{"compound": "atomic Cl adsorbed on bare TiN(111), ending in Ti", "system": "surface coverage 1.08 /nm²", "method": "r2SCAN+rVV10", "remark": "the slab's magnetism is unchecked; the slab's magnetism is probably much exaggerated", "shortest bond from adsorbate Cl to surface Ti [Å]": 2.50}